First-principles data

Calculations on a surface Ga atom (bonded to 3 N, and to F of the adsorbate; 0.1 Å below the adsorbate-free surface's top heavy atom) beside intact adsorbed BF3 on bare GaN(10-10) (coverage 1.01 per nm²) with PBEsol ΔSCF on r2SCAN+rVV10 geometries (remark: its lab check passed, but had no case like this; partly dissociated, with a bond stretched by over 18%; its calibration, in a metal, may not carry over) yield a Ga 2p3/2 core ionization energy (relative to the vacuum level of the surface with no adsorbate, calibrated using one experimental peak) of 1121.93 eV.

Calculations on a surface Ga atom (bonded to 4 O, and to 2 O of the adsorbate; 1.9 Å below the adsorbate-free surface's top heavy atom) beside the adsorbed product of the step OH* + HCOOH → O2CH* + H2O on OH-covered β-Ga₂O₃(010) (terminal hydroxyl density 5.8 nm⁻², bridging hydroxyl density 5.8 nm⁻²) (coverage 0.73 per nm²) with r2SCAN ΔSCF on r2SCAN+rVV10 geometries (remark: its lab check passed, but had no case like this; its calibration, in a metal, may not carry over; the product may have lower forms) yield a Ga 2p3/2 core ionization energy (relative to the vacuum level of the surface with no adsorbate, calibrated using one experimental peak) of 1122.66 eV.